DFT results

* initially bare α-Al2O3(0001), after adsorbing 5.1 HF per nm², 1.37 nm² cell: r2SCAN+rVV10 (remark: a rebuilt layer, which a real surface needn't reach) shift of the vacuum level from the unmodified surface (against the potential deep in the slab) 1.79 eV